- Rb(NH3)2Br (C2/c): r2SCAN+rVV10 number of electrons in occupied 4p states per Br atom 5.7, centroid of the occupied Br 4p PDOS (E<sub>VBM</sub> = 0) -0.44 eV
- triclinic C<sub>16</sub>H<sub>15</sub>NO<sub>3</sub> (P-1, No. 2): r2SCAN+rVV10 number of electrons in occupied 2p states per C atom 2.8, centroid of the occupied C 2p PDOS (E<sub>VBM</sub> = 0) -5.30 eV, number of electrons in occupied 1s states per H atom 0.7, centroid of the occupied H 1s PDOS (E<sub>VBM</sub> = 0) -5.97 eV, number of electrons in occupied 2p states per O atom 4.3, centroid of the occupied O 2p PDOS (E<sub>VBM</sub> = 0) -4.81 eV
- monoclinic Zr<sub>2</sub>NiPdSn<sub>2</sub> (Pm, No. 6): DFT-r2SCAN number of electrons in occupied 5s states per Sn atom 1.4, centroid of the occupied Sn 5s PDOS (E<sub>VBM</sub> = 0) -7.69 eV, number of electrons in occupied 5p states per Sn atom 3.1, centroid of the occupied Sn 5p PDOS (E<sub>VBM</sub> = 0) -2.50 eV
- orthorhombic Y<sub>2</sub>Al<sub>3</sub>Si (Pmm2, No. 25): DFT-r2SCAN number of electrons in occupied 4d states per Y atom 2.2, mean energy of the filled yttrium 4d states measured from the Fermi level -2.07 eV, number of electrons in occupied 3p states per Al atom 2.3, mean energy of the filled aluminum 3p states measured from the Fermi level -2.94 eV, number of electrons in occupied 3p states per Si atom 3.1, mean energy of the filled silicon 3p states measured from the Fermi level -3.28 eV
- orthorhombic Tm<sub>2</sub>ReC<sub>2</sub> (Pnma, No. 62): DFT-r2SCAN number of electrons in occupied 5d states per Tm atom 2.0, number of electrons in occupied 5d states per Re atom 5.6, mean energy of the filled rhenium 5d states measured from the Fermi level -3.31 eV, number of electrons in occupied 2p states per C atom 3.3, mean energy of the filled carbon 2p states measured from the Fermi level -3.51 eV
- alpha-yttrium pyrosilicate (P-1, No. 2): DFT-r2SCAN number of electrons in occupied 4d states per Y atom 1.1, centroid of the occupied Y 4d PDOS (E<sub>VBM</sub> = 0) -3.13 eV, number of electrons in occupied 3p states per Si atom 0.9, centroid of the occupied Si 3p PDOS (E<sub>VBM</sub> = 0) -4.30 eV, number of electrons in occupied 2p states per O atom 5.1, centroid of the occupied O 2p PDOS (E<sub>VBM</sub> = 0) -2.66 eV
- Ba6P2I3Cl (C2/m): r2SCAN+rVV10 number of electrons in occupied 3p states per Cl atom 5.8, mean energy of the filled chlorine 3p states measured from the Fermi level -6.78 eV
- orthorhombic Ba<sub>3</sub>AlHO<sub>4</sub> (Pnma, No. 62): DFT-r2SCAN number of electrons in occupied 5p states per Ba atom 5.9, centroid of the occupied Ba 5p PDOS (E<sub>VBM</sub> = 0) -10.73 eV, number of electrons in occupied 3p states per Al atom 0.7, centroid of the occupied Al 3p PDOS (E<sub>VBM</sub> = 0) -2.36 eV, number of electrons in occupied 2p states per O atom 5.4, centroid of the occupied O 2p PDOS (E<sub>VBM</sub> = 0) -1.25 eV
- orthorhombic C<sub>3</sub>H<sub>7</sub>NO<sub>7</sub>Zn (P2<sub>1</sub>2<sub>1</sub>2<sub>1</sub>, No. 19): r2SCAN+rVV10 number of electrons in occupied 2p states per N atom 3.6, centroid of the occupied N 2p PDOS (E<sub>VBM</sub> = 0) -7.85 eV, number of electrons in occupied 1s states per H atom 0.6, centroid of the occupied H 1s PDOS (E<sub>VBM</sub> = 0) -6.47 eV, number of electrons in occupied 3d states per Zn atom 10, centroid of the occupied Zn 3d PDOS (E<sub>VBM</sub> = 0) -3.82 eV
- orthorhombic K<sub>3</sub>Al<sub>2</sub>(AsO<sub>4</sub>)<sub>3</sub> (Pna2<sub>1</sub>, No. 33): DFT-r2SCAN number of electrons in occupied 4p states per As atom 1.2, centroid of the occupied As 4p PDOS (E<sub>VBM</sub> = 0) -4.75 eV, number of electrons in occupied 2p states per O atom 5.1, centroid of the occupied O 2p PDOS (E<sub>VBM</sub> = 0) -2.46 eV
- tetragonal Hf<sub>5</sub>AlSn<sub>2</sub> (I4/mcm, No. 140): DFT-r2SCAN number of electrons in occupied 5p states per Sn atom 3.0, mean energy of the filled tin 5p states measured from the Fermi level -2.88 eV
- triclinic Cu(H<sub>3</sub>PO<sub>4</sub>)<sub>2</sub>(H<sub>2</sub>PO<sub>4</sub>)<sub>2</sub> (P-1, No. 2): r2SCAN+U+rVV10 number of electrons in occupied 3d states per Cu atom 9.2, centroid of the occupied Cu 3d PDOS (E<sub>VBM</sub> = 0) -2.79 eV, number of electrons in occupied 1s states per H atom 0.4, centroid of the occupied H 1s PDOS (E<sub>VBM</sub> = 0) -7.58 eV, number of electrons in occupied 3p states per P atom 1.1, centroid of the occupied P 3p PDOS (E<sub>VBM</sub> = 0) -5.64 eV
- monoclinic Hf<sub>2</sub>TiNiPd<sub>3</sub>As<sub>4</sub> (Pm, No. 6): DFT-r2SCAN number of electrons in occupied 5d states per Hf atom 3.0, mean energy of the filled hafnium 5d states measured from the Fermi level -3.27 eV, number of electrons in occupied 3d states per Ti atom 2.9, mean energy of the filled titanium 3d states measured from the Fermi level -2.26 eV, number of electrons in occupied 3d states per Ni atom 8.9, mean energy of the filled nickel 3d states measured from the Fermi level -2.10 eV
- monoclinic SnBi<sub>2</sub> (C2/m, No. 12): r2SCAN+rVV10 number of electrons in occupied 5s states per Sn atom 1.6, mean energy of the filled tin 5s states measured from the Fermi level -6.86 eV, number of electrons in occupied 5p states per Sn atom 2.4, mean energy of the filled tin 5p states measured from the Fermi level -2.90 eV, number of electrons in occupied 6s states per Bi atom 1.8, mean energy of the filled bismuth 6s states measured from the Fermi level -10.85 eV
- cubic CaLaAgGe (F-43m, No. 216): DFT-r2SCAN number of electrons in occupied 5d states per La atom 2.4, mean energy of the filled lanthanum 5d states measured from the Fermi level -2.47 eV, number of electrons in occupied 4f states per La atom 0.2, mean energy of the filled lanthanum 4f states measured from the Fermi level -1.55 eV, number of electrons in occupied 4d states per Ag atom 9.8, mean energy of the filled silver 4d states measured from the Fermi level -5.33 eV
- tetragonal Ca<sub>2</sub>MnPt<sub>4</sub>Ga<sub>3</sub> (P-4m2, No. 115): DFT-r2SCAN number of electrons in occupied 3d states per Mn atom 5.5, mean energy of the filled manganese 3d states measured from the Fermi level -3.35 eV, number of electrons in occupied 5d states per Pt atom 9.1, mean energy of the filled platinum 5d states measured from the Fermi level -3.71 eV, number of electrons in occupied 4s states per Ga atom 1.4, mean energy of the filled gallium 4s states measured from the Fermi level -6.90 eV